formula  case  functional  remark  result
an isolated pair of neutral Cs and Ta atoms  lowest electronic state found, relative to the separate atoms  scalar-relativistic CCSD(T)  not checked against measurements; lacks spin-orbit coupling, which matters here  two-body interaction energy at 1.2 Å separation 141.8 eV; two-body interaction energy at 1.3 Å separation 96.83 eV; two-body interaction energy at 1.4 Å separation 65.89 eV; two-body interaction energy at 1.5 Å separation 44.67 eV; two-body interaction energy at 1.6 Å separation 30.35 eV; two-body interaction energy at 1.8 Å separation 13.91 eV
system of two uncharged Cl atoms in free space  state: lowest found, energy reference: free atoms  scalar-relativistic CCSD(T)  not checked against measurements  two-body interaction energy at 0.8 Å separation 188.9 eV; two-body interaction energy at 0.9 Å separation 123.5 eV; two-body interaction energy at 1 Å separation 77.44 eV; two-body interaction energy at 1.1 Å separation 47.21 eV; two-body interaction energy at 1.2 Å separation 27.97 eV; two-body interaction energy at 1.3 Å separation 15.85 eV
isolated neutral Br–Ru diatomic system  state: lowest found, energy reference: free atoms  scalar-relativistic LDA  not checked against measurements  two-body interaction energy at 1.3 Å separation 40.73 eV; two-body interaction energy at 1.4 Å separation 24.22 eV; two-body interaction energy at 1.5 Å separation 13.71 eV; two-body interaction energy at 1.6 Å separation 6.894 eV; two-body interaction energy at 1.8 Å separation -0.579 eV; two-body interaction energy at 2 Å separation -3.390 eV
an isolated pair of neutral P and Ag atoms  lowest electronic state found, relative to the separate atoms  scalar-relativistic LDA  not checked against measurements  two-body interaction energy at 2 Å separation -2.088 eV; two-body interaction energy at 2.2 Å separation -2.531 eV
isolated neutral Mg–Cd diatomic system  state: lowest found, energy reference: free atoms  scalar-relativistic LDA  not checked against measurements  two-body interaction energy at 3 Å separation -0.201 eV
an isolated pair of neutral Si and Ar atoms  lowest electronic state found, relative to the separate atoms  scalar-relativistic Hartree-Fock  not checked against measurements  two-body interaction energy at 1 Å separation 82.34 eV; two-body interaction energy at 1.1 Å separation 55.52 eV; two-body interaction energy at 1.2 Å separation 37.02 eV; two-body interaction energy at 1.3 Å separation 24.70 eV; two-body interaction energy at 1.4 Å separation 16.59 eV; two-body interaction energy at 1.5 Å separation 11.26 eV
an isolated pair of neutral Kr and Lu atoms  lowest electronic state found, relative to the separate atoms  scalar-relativistic ωB97M-V  not checked against measurements  two-body interaction energy at 0.8 Å separation 532.2 eV; two-body interaction energy at 0.9 Å separation 333.6 eV; two-body interaction energy at 1 Å separation 214.6 eV; two-body interaction energy at 1.1 Å separation 141.8 eV; two-body interaction energy at 1.2 Å separation 95.63 eV; two-body interaction energy at 1.3 Å separation 65.40 eV
an isolated pair of neutral Na and Te atoms  lowest electronic state found, relative to the separate atoms  scalar-relativistic MP2  not checked against measurements  two-body interaction energy at 0.25 Å separation 6292.1 eV; two-body interaction energy at 0.3 Å separation 4176.4 eV; two-body interaction energy at 0.35 Å separation 2916.5 eV; two-body interaction energy at 0.45 Å separation 1497.2 eV; two-body interaction energy at 0.5 Å separation 1102.9 eV; two-body interaction energy at 0.6 Å separation 638.9 eV